DFT results

At the DFT-r2SCAN level, monoclinic Mo$_8$P$_5$ (Pm, monoclinic) shows a Re ε$_r$ at 633 nm wavelength of 4.1 and an ε″(633 nm) of 25.
According to DFT-r2SCAN, orthorhombic ScCo$_2$GeC (Cmcm, orthorhombic) has a Re ε$_r$ at 633 nm wavelength of 1.9 and an ε″(633 nm) of 18.